| Compound | Space group | System | Method | Remark | Ionization energy [eV] |
|---|---|---|---|---|---|
| Sr$_{2}$CuO$_{2}$Br(11-20) slab | No. 166 | slab thickness = 4.0 Å | r²SCAN | - | 3.3 |
| ordered Sn$_{0.5}$Ge$_{0.5}$O$_{2}$(001) slab | No. 12 | slab thickness = 14.8 Å | LDA | - | 8.4 |
| UBi$_{2}$O$_{6}$(11-20) slab | No. 164 | slab thickness = 7.7 Å | HISS | - | 6.4 |
| Sr2NH | R-3m | (10-10) surface, 5.4 Å film | WC | - | 2.2 |
| ordered PbS$_{0.5}$Se$_{0.5}$(100) slab | No. 31 | slab thickness = 4.3 Å | PBE0@PBE | - | 5.6 |
| CsRbTlSb(100) slab | No. 44 | slab thickness = 9.2 Å | r²SCAN | - | 2.2 |
| TiSiO4 | P-421m | (100) surface, 10.9 Å film | GGA-PBEsol | - | 7.6 |
| Y2PtSi | Amm2 | (010) surface, 4.0 Å film | r²SCAN | - | 2.2 |
| Al$_{2}$BAs$_{3}$(100) slab | No. 119 | slab thickness = 3.8 Å | HSE | - | 5.5 |
| RbK2Cl3 | Immm | (010) surface, 6.4 Å film | LDA | - | 6.3 |
| RuAsSe | P21/c | (110) surface, 8.2 Å film | r²SCAN | - | 5.1 |
| MgCu$_{2}$SiSe$_{4}$(100) slab | No. 121 | slab thickness = 5.7 Å | HSE | doubtful: the cells may differ in a second way, such as a distortion that only some of them made, so their differences needn't come from the stated change | 6.2 |
| InGaNAs(010) slab | No. 8 | slab thickness = 9.2 Å | r²SCAN | - | 4.6 |
| HgZn4STe4 | Imm2 | (100) surface, 4.3 Å film | r²SCAN | - | 5.7 |
| Be2SeTe | I-42d | (110) surface, 7.6 Å film | GGA-PBEsol | - | 5.6 |
| marrite (AgPbAsS$_{3}$) | - | (001) face, slab thickness = 7.2 Å | r²SCAN | - | 5.3 |
| PtS2 | R-3m | sheet, 1 layer | rev-vdW-DF2 | - | 6.6 |
| Ca$_{2}$Ti$_{2}$SnO$_{8}$(110) slab | No. 12 | slab thickness = 5.3 Å | HSE | - | 8.0 |
| RbAgS$_{3}$(001) slab | No. 15 | slab thickness = 10.5 Å | HSE | - | 5.1 |
| MgCd$_{3}$Zn$_{2}$S$_{6}$ | - | (10-10) film, ~12 Å thick ({11-20} of the parent hexagonal lattice) | HSEsol | - | 6.9 |
| ordered GaP$_{0.5}$As$_{0.5}$(010) slab | No. 11 | slab thickness = 17.6 Å | r²SCAN+SOC | - | 5.0 |
| InVSe$_{2}$(11-20) slab | No. 187 | slab thickness = 4.9 Å | HSE | - | 5.1 |
| CaBi$_{2}$S$_{4}$ | - | neutral sulfur vacancy (6-fold site) in a sheet, 28-atom simulation cell | r²SCAN+D3(BJ)-ATM | doubtful | 5.3 |
| MgCN2 | R-3m | (10-10) surface, 7.5 Å film | SCAN+rVV10 | - | 3.9 |